Simulation summary

Task: estimate the r²SCAN+U+rVV10 result for Cs3PbMn2Cl9 (#164).
Answer: absolute local spin moment on Mn including SOC 4.46 μB

Q: What does r2SCAN meta-GGA give for Rh2Pd2SbAs (#99) (remark: elastically unstable)?
A: The calculated density is 10.3 g/cm^3.

Q: What does r2SCAN meta-GGA give for Ni2RuS4 (#74)?
A: The mean Bader atomic volume of nickel is 10.9 Å3, the mean Bader atomic volume of ruthenium is 13.2 Å3 and the mean Bader atomic volume of sulfur is 18.3 Å3.

Task: estimate the r2SCAN meta-GGA result for NdRhSi2 (#63).
Answer: bare plasma frequency ωpl 4.93 eV, rms band velocity at the Fermi level 6.42 ×10⁵ m/s, product of electrical resistivity ρ and carrier mean free path λ 13.6 ×10⁻¹⁶ Ω m², plasma frequency along the direction where it is lowest 3.00 eV, ωp,max 6.05 eV and ρλ product along the best axis 9.17 ×10⁻¹⁶ Ω m²